θ-TaN(0001) with a full layer of NH in the next N sites and adsorbed B2H6, molecularly adsorbed at 1.12 per nm² by rev-vdW-DF2 (remark: not checked against measurements; an idealized termination) → E_ads (negative for stable adsorption) -0.28 eV
N,N'-dimethylacetamidinate complex Al(Me-amd)(CH3)2 adsorbed on the Al-terminated (10-11) surface of Ni2Al3, Me-amd: N,N'-dimethylacetamidinate by r2SCAN+rVV10//rev-vdW-DF2 (remark: the same calculation in rev-vdW-DF2 missed its lab check) → adsorption energy (negative values indicate binding) -2.42 eV, formation energy w.r.t. Al(s) + CH4(g) + NH3(g) + H2(g) 2.84 eV
NO adsorbed on Mo(110) precovered with 4.5 N(CH3)2 per nm², 1.12 nm² cell by rev-vdW-DF2 (remark: this method missed its lab check on clean surfaces; the layer rearranges into a higher form than its reference, and a lower one may exist) → adsorption energy (negative values indicate binding) -3.48 eV, E_ads − E_ads(clean surface), positive if weaker 0.34 eV
SiH4 on CoSi(100) with mixed Co/Si termination and an iPr-amd precoverage of 1.3 per nm², 1.56 nm² cell, iPr-amd: N,N'-diisopropylacetamidinate by RPBE//rev-vdW-DF2 (remark: the same calculation in rev-vdW-DF2 missed its lab check on clean surfaces; it may split as it lands) → adsorption energy (negative values indicate binding) -0.27 eV